Calculated properties

compound; space group; case; theory; remark; highest optical phonon frequency at Γ [cm-1]
Ag2GaSr; #166; -; r2SCAN; without LO-TO splitting; 166
Au2CuPt3; #164; -; HSE06; without LO-TO splitting; 231
MgPb3SSeTe2; #6; -; PBEsol; without LO-TO splitting; 265
S2SeTeZn4; #8; +1.2% [100] uniaxial strain; HSE06; without LO-TO splitting; 290
NaRhTe2; #166; -; PET-MAD-S 1.6 (machine-learned potential); without LO-TO splitting; 207
Pd2B; Pnnm; -; PET-MAD-S 1.6 (machine-learned potential); without LO-TO splitting; 568
Ca2MoO5; #5; under an applied pressure of 6 GPa; PBEsol; without LO-TO splitting; 813
Al2As2In3N3; #160; under an applied pressure of 1.5 GPa; r2SCAN; without LO-TO splitting; 674